Cu$_{11}$Sr (I4$_1$/amd) by DFT (r2SCAN) → electric field gradient V$_{zz}$ at Sr 1.41 ×10²¹ V/m², η$_Q$(Sr) 0.00, magnitude of e²qQ/h at the Sr site 10.4 MHz, highest Sr NQR frequency 1.73 MHz
MgO$_3$V (Pnma) by r2SCAN+U → electric field gradient V$_{zz}$ at Mg -1.63 ×10²¹ V/m², η$_Q$(Mg) 0.80, magnitude of e²qQ/h at the Mg site 7.85 MHz, highest Mg NQR frequency 2.14 MHz, electric field gradient V$_{zz}$ at V 3.23 ×10²¹ V/m², η$_Q$(V) 0.88
HfTi3Bi2 (C2/m) by DFT (r2SCAN) → electric field gradient V$_{zz}$ at Hf -18.7 ×10²¹ V/m², η$_Q$(Hf) 0.53, magnitude of e²qQ/h at the Hf site 1524 MHz, highest Hf NQR frequency 317 MHz
Ge$_4$Mo$_3$Sc$_2$ (Pnma) by DFT (r2SCAN) → electric field gradient V$_{zz}$ at Sc -0.51 ×10²¹ V/m², η$_Q$(Sc) 0.54, magnitude of e²qQ/h at the Sc site 2.72 MHz, highest Sc NQR frequency 0.564 MHz